Computed values

r2SCAN meta-GGA predicts that Ge4N4SO (space group Cm) has a hole mass (harmonic mean over directions) of 2.084 m_e and an energy of mixing from Ge2N2O and Ge2N2S in the Cmc21 structure of 3.078 meV/atom.